Compound  Case  Method  Remark  Result
clean (110)-oriented InP surface  reaction H2S(g) → SH* + H* (dissociative adsorption; SH goes to the In atom and H to the P atom) at two top atoms that surface each other across a trough (bare In and bare P), simulation cell of area 1.47 nm²  r2SCAN+rVV10  this method missed its lab check on barriers  energy barrier relative to the adsorbed reactants 0.20 eV; energy of the activated complex with the isolated reactants taken as zero -0.69 eV; activation energy of the backward reaction 0.25 eV
2H-MoSe2 (P63/mmc) with Br on 6.25% of the Se sites (2.0×10²¹ cm⁻³)  bulk layered crystal, periodic array of neutral dopants, at the undoped r2SCAN+rVV10 lattice, no spin-orbit coupling  r2SCAN on r2SCAN+rVV10 geometries  the same calculation in HSE06 missed its lab check  optical effective mass m*_opt from rigidly filling the undoped host's conduction band with as many electrons 0.781 m_0; rigid-band unscreened plasma energy of the pristine host at equal electron density 1.89 eV
amorphous multicomponent oxide with In, Ga and Zn cations in a mole ratio of 10:1:1  O atom (bonded to 3 In; 2.76 Å from the defect) at an O vacancy (charge +2; the missing O was bonded to 3 In and 1 Zn; nearest metals In at 2.5 Å, In at 2.5 Å, In at 2.6 Å, Zn at 2.7 Å and In at 3.3 Å)  r2SCAN meta-GGA  not checked against measurements; a learned potential made the glass; without the cell's charged background, about 0.2 eV higher per unit of positive charge; with the core hole its sign may differ  initial-state ΔBE(O 1s) vs. the O mean in the defect-free film -0.09 eV; initial-state chemical shift of the O 1s XPS binding energy from the same atom's defect-free value 0.31 eV
MoO₂Cl₂(ads) → MoOCl₂(ads) + O(ads) on tetragonal MoSi₂(110) (Mo/Si termination)  -  r2SCAN+rVV10//rev-vdW-DF2  the same calculation in rev-vdW-DF2 missed its lab check; it probably has a faster way to split  activation barrier relative to the adsorbed reactant 0.31 eV; apparent activation energy relative to the gas-phase reactant -3.62 eV
gaseous Zr(CH2tBu)Cl3⁻  doublet, anion of: trichloro(neopentyl)zirconium  ωB97X-D3(BJ)  -  Zr partial atomic charge (Hirshfeld) 0.38 e; Hirshfeld charge on the neopentyl ligand -0.36 e; Hirshfeld partial charge on each chlorine atom -0.35 e; Hirshfeld spin population on the Zr atom 0.82; Hirshfeld spin population on the neopentyl ligand 0.06; Hirshfeld spin density on each chlorine atom 0.04
wurtzite AlN with Li on 4.17% of the cation sites and P on 4.17% of the cation sites  stress-free, one quasi-random Al44Li2P2N48 cell  r2SCAN meta-GGA  not checked against measurements  lattice parameter a 3.102 Å; c lattice parameter 4.972 Å
Si₅₂N₅₆H₁₆ model of Si-rich a-SiN:H with 13% hydrogen content  reaction Si-Si + H2O → Si-OH + H-Si of one molecule with one Si-Si bond, averaged over 3 representative bonds  rev-vdW-DF2 on r2SCAN+rVV10 geometries  the same calculation in r2SCAN+rVV10 missed its lab check on reaction energies; the glass is a bond-switching model; many such bonds gave no path; at some sites the attacked bond doesn't fully break  E(product) − E(empty glass) − E(free molecule) 0.19 eV
beta-trisilicon tetranitride  substitutional B on the Si site paired with a vacant N site, charge +1, spin 1/2, on the N site with 3 Si at a mean 1.73 Å, about Cs symmetry, nucleus: N with 3 Si at 1.69 to 1.75 Å, 1.69 Å from the atom with the most spin  HSE06 hybrid DFT  this charge is never the stable one  a_iso(¹⁴N) 21.8 MHz; dipolar hyperfine coupling T of ¹⁴N (A∥ = A_iso + 2T) 4.15 MHz; ¹⁴N NQCC -2.08 MHz; electric field gradient asymmetry parameter 0.10; spin-up minus spin-down electron count in the atom's Voronoi cell 0.080 electrons; site-projected net spin of s character (PAW sphere) 0.008 electrons